First-principles data

NiN$_{4}$H$_{6}$O$_{4}$ in No. 12 (pressurized to 4 GPa) was studied in vdW-DF-cx (remark: doubtful), where its hole eff. mass (directional harmonic avg.) equals 7.468 m₀.

C$_{11}$H$_{12}$FAtN$_{4}$O$_{3}$ in No. 1 was studied in optB86b-vdW, where its hole eff. mass (directional harmonic avg.) equals 2.464 m₀.

Within rVV10, C$_{10}$H$_{6}$F$_{6}$N$_{2}$O$_{2}$ in No. 2 (remark: doubtful) is found to have a hole eff. mass (directional harmonic avg.) of 6.645 m₀.

Within rev-vdW-DF2, CN$_{6}$O in No. 62 (remark: doubtful) is found to have a hole eff. mass (directional harmonic avg.) of 3.593 m₀.

In$_{4}$Al$_{2}$P$_{5}$As in No. 156 (+0.8% biaxial strain parallel to (0001)) was studied in GGA-PBEsol, where its hole eff. mass (directional harmonic avg.) equals 0.201 m₀, its E(ε) − E(0) equals 1.412 meV per atom and its ⟨σ$_{∥}$⟩ (tension positive) equals 1.162 GPa.

Within TM, NaSnF$_{2}$I in No. 11 is found to have a hole eff. mass (directional harmonic avg.) of 1.448 m₀.

Within GGA-PBEsol, Lu$_{2}$OS$_{2}$ in No. 14 is found to have a hole eff. mass (directional harmonic avg.) of 0.669 m₀.

Within WC, K2SrPbSi2O7 in P3 is found to have a hole eff. mass (directional harmonic avg.) of 6.914 m₀.

Within PBEsol+D3(BJ), CO$_{2}$ in No. 136 (pressurized to 2 GPa) (remark: doubtful) is found to have a hole eff. mass (directional harmonic avg.) of 2.461 m₀.

CaPb$_{3}$Ge$_{2}$O$_{8}$ in No. 5 (+0.5% [010] uniaxial strain) was studied in r2SCAN+SOC (remark: doubtful), where its hole eff. mass (directional harmonic avg.) equals 1.774 m₀.

Within GGA-PBEsol, In7Te10 in R32 (at 6 GPa) is found to have a hole eff. mass (directional harmonic avg.) of 0.873 m₀.

Within GGA-PBEsol, MgHg$_{2}$ZnTe$_{4}$ in No. 115 (-0.5% [001] uniaxial strain) is found to have a hole eff. mass (directional harmonic avg.) of 0.089 m₀, an E(ε) − E(0) of 0.064 meV per atom and an axial stress under uniaxial loading (tensile positive) of -0.126 GPa.

NaAg$_{3}$HfTe$_{4}$ in No. 215 was studied in AM05, where its hole eff. mass (directional harmonic avg.) equals 0.487 m₀, its Voigt–Reuss–Hill shear modulus equals 7.58 GPa, its VRH Young's modulus equals 20.95 GPa, its elastic tensor component C$_{11}$ equals 44.26 GPa and its elastic tensor component C$_{12}$ equals 22.37 GPa.

InGa4As3P2 in R3m was studied in r²SCAN, where its hole eff. mass (directional harmonic avg.) equals 0.186 m₀.

Within r²SCAN, RbKH$_{2}$S$_{2}$O$_{6}$ in No. 1 (remark: doubtful) is found to have a hole eff. mass (directional harmonic avg.) of 4.438 m₀.

Within r2SCAN+rVV10, CSe in No. 62 (remark: doubtful) is found to have a hole eff. mass (directional harmonic avg.) of 2.006 m₀.